DFT results

PBEsol run on TiC(100)-supported Ti_3 cluster (bare support), lowest form found, unreacted with the surface (remark: the same calculation in r2SCAN+rVV10 missed its lab check) finished: binding energy per atom against isolated adatoms (positive if bound) = 0.51 eV, energy to detach one atom as an isolated adatom = 0.98 eV, energy per atom relative to the bulk metal = 0.77 eV, binding energy per atom against free atoms (positive if bound) = 5.06 eV
r2SCAN+rVV10 run on adsorbed Ir cluster of size n = 6 on Ru(0001), lowest form found, unreacted with the surface (remark: this method missed its lab check; a larger cell may hold a lower, longer shape) finished: binding energy per atom against isolated adatoms (positive if bound) = 0.70 eV, energy to detach one atom as an isolated adatom = 1.38 eV, energy per atom relative to the bulk metal = 0.74 eV, binding energy per atom against free atoms (positive if bound) = 6.83 eV, energy to split into adsorbed clusters of 4 and 2 atoms = 1.98 eV, energy to split into adsorbed clusters of 3 and 3 atoms = 1.99 eV
r2SCAN+rVV10 run on 2-atom Ti cluster on θ-TaN(0001) with a full layer of NH in the sites of the next N, lowest form found, including any reaction with the surface (remark: this method missed its lab check; it reacts with the surface, and a lower structure may well be missing; the program warned about an electronic state; the slab's magnetism may be an artefact; an idealized termination) finished: binding energy per atom against isolated adatoms (positive if bound) = 0.04 eV, energy per atom relative to the bulk metal = -1.73 eV, binding energy per atom against free atoms (positive if bound) = 6.61 eV
r2SCAN+rVV10 run on Ru4 on S-deficient monolayer MoS2 (freestanding, one S vacancy per 16 top S sites), lowest form found, unreacted with the surface (remark: this method missed its lab check; each separated part has a vacancy of its own; rests on an intact structure that is metastable against reacting with the surface) finished: binding energy per atom against isolated adatoms (positive if bound) = -0.49 eV, energy to detach one atom as an isolated adatom = -0.54 eV, energy to split into adsorbed clusters of 2 and 2 atoms = 0.32 eV